First-principles data

formula & space group & functional & remark & heat of formation [eV per atom] \\
\hline
Ni$_2$RhNb & P4/mmm, #123 & RPA@PBEsol & doubtful: it includes the strain energy of another functional's geometry & -0.37 \\